{"compound": "PdCo2", "space_group": "P-3m1, no. 164", "method": "GGA-PBE", "density [g/cm³]": 9.847, "mean distance to the nearest neighbour [Å]": 2.497, "lattice constant a [Å]": 2.631, "lattice constant c [Å]": 6.311, "mean distance from the Co site to its 12 nearest neighbours [Å]": 2.593}
{"compound": "bismuth scandate", "space_group": "Pm-3m, no. 221", "method": "GGA-PBEsol", "density [g/cm³]": 7.705, "mean distance to the nearest neighbour [Å]": 2.178, "lattice constant a [Å]": 4.022, "mean distance from the Sc site to its 6 nearest neighbours [Å]": 2.011}